| crystal | space group | functional | remark | result |
|---|---|---|---|---|
| C18H14N2O | C2/c | r2SCAN+rVV10 | - | effective electron mass at 2° to the c direction 6.3 m_e; effective mass of electrons along the crystallographic b axis 23 m_e |
| M-ytterbium tantalate | - | r2SCAN | - | K0 169 GPa |
| BaTm2O4 | Pnma | r2SCAN | - | electric field gradient (EFG) Vzz at barium nuclei -11.9 ×10²¹ V/m²; asymmetry parameter η of the Ba EFG tensor 0.52; magnitude of CQ(Ba) 67.7 MHz; highest-frequency Ba NQR line 35.4 MHz |
| ZrFe3Ge2 | P63/mmc | r2SCAN | - | (ρλ)_max (worst transport axis) 22.5 ×10⁻¹⁶ Ω m² |
| Cs2AuBr7 | I4/mmm | r2SCAN + spin-orbit coupling | - | r2SCAN band gap with spin-orbit coupling 1.29 eV |
| Tl2UBr8 | C2/m | r2SCAN+rVV10 | - | magnitude of the spin contribution to the uranium magnetic moment in the presence of SOC 1.10 μB |
| Ba3MgGe2O8 | P-3m1 | r2SCAN | - | m*_DOS (electrons) 0.40 m_e; CB effective density of states at room temperature 6.4e+18 per cm³; splitting between the lowest and second-lowest conduction bands 0.92 eV; mh 5.2 m_e; effective hole mass for density of states calculations 7.5 m_e; effective density of states at the valence band edge at room temperature 5.1e+20 per cm³ |
| LiBi2InO6 | R3 | r2SCAN | - | energy spacing of the two uppermost valence bands 1.30 eV |
| CaZnPI | R-3m | r2SCAN+rVV10 | - | energy above the hull (EAH) 38 meV per atom; cohesive energy 3.41 eV atom⁻¹; mass per unit volume 4.25 g/cc; formation energy with SOC -1.175 eV atom⁻¹ |
| SrBiMn2O6 | I4mm | r2SCAN+U | - | electric field gradient (EFG) Vzz at strontium nuclei 1.99 ×10²¹ V/m²; asymmetry parameter η of the Sr EFG tensor 0.00; magnitude of CQ(Sr) 14.7 MHz; highest-frequency Sr NQR line 2.45 MHz; electric field gradient (EFG) Vzz at bismuth nuclei -28.0 ×10²¹ V/m²; asymmetry parameter η of the Bi EFG tensor 0.00 |
| Ni5Al2Ge | I4/mmm | r2SCAN | - | V/N 11.4 Å3/atom |
| Tl5U2Br12 | C2/m | r2SCAN+U | - | magnetisation μ0M 0.075 T; spin polarization at the Fermi level 100 % |
| Na2PaCl6 | P42/mnm | r2SCAN+rVV10 | - | magnetisation μ0M 0.046 T |
| MnPt5Ga | P4/mmm | r2SCAN | - | net spin moment 0.61 μ_B/atom |
| BaLa2In6 | P6/mmm | r2SCAN | - | shear modulus 29.1 GPa; Young's modulus of elasticity 72.1 GPa; Poisson's ratio 0.24; mass per unit volume 6.84 g/cc; inverse volume compressibility 42.0 GPa; A^U 1.8 |
| FeCo3Ga4 | P4/mmm | r2SCAN | metallic, and in good metals electrons carry most of the heat | bulk/shear modulus ratio 1.90; longitudinal sound velocity 5.54 km/s; shear-wave speed cs 3.08 km/s; average speed of sound 3.43 km/s; T_Debye 447 K; minimum lattice thermal conductivity 1.2 W/(m·K) |
| PdTe2O5 | C2/c | r2SCAN+rVV10 | - | average Pd Bader charge 0.99 e; average Te Bader charge 2.43 e; average O Bader charge -1.17 e |
| NaBaNbS4 | P21/c | r2SCAN+rVV10 | - | n(Ba 5p) per atom summed over filled states 6.0; VBM-referenced center of mass of the occupied Ba 5p partial DOS -11.63 eV; n(Nb 4d) per atom summed over filled states 3.9; n(S 3p) per atom summed over filled states 4.8; VBM-referenced center of mass of the occupied S 3p partial DOS -1.55 eV |
| SrLaSn2 | Pmc21 | r2SCAN | - | net spin moment 0.13 μ_B/atom |
| La4RhPtTe2 | P2/m | r2SCAN+rVV10 | - | PDOS(EF) of lanthanum 5d orbitals per eV per atom of La 0.94; PDOS(EF) of lanthanum 4f orbitals per eV per atom of La 0.098; PDOS(EF) of rhodium 4d orbitals per eV per atom of Rh 0.12; PDOS(EF) of platinum 5d orbitals per eV per atom of Pt 0.062; PDOS(EF) of tellurium 5s orbitals per eV per atom of Te 0.012; PDOS(EF) of tellurium 5p orbitals per eV per atom of Te 0.22 |
| C12H15Cl2NO2S | Cc | r2SCAN+rVV10 | - | valence-band hole effective mass at an angle of 17° to a 9.6 m_e; hole effective mass along [010] 9.6 m_e |
| Mn3CAs | Cmcm | r2SCAN | - | elastic modulus c44 61.3 GPa; elastic modulus c55 84.4 GPa; elastic modulus c66 74.7 GPa |
| NaLuMo2O8 | I-4 | r2SCAN | - | average Na Bader charge 0.90 e; average Lu Bader charge 2.32 e; average Mo Bader charge 2.77 e; average O Bader charge -1.10 e |
| In4SnSe4 | Pa-3 | r2SCAN+rVV10 | - | mean Bader basin volume V_Bader of In 22.9 Å³; mean Bader basin volume V_Bader of Sn 33.2 Å³; mean Bader basin volume V_Bader of Se 33.9 Å³ |